First-principles data

At the DFT-r2SCAN level, the (110) facet of PtPdNi₂ [Pmmm] (slab thickness = 6.5 Å) shows a magnetization M of 0.7 μ_B/atom.
According to DFT-PBE, B2 CoGa has an electronic DOS in a window of about ±0.4 eV centered on the Fermi energy of 0.597 states/eV per atom.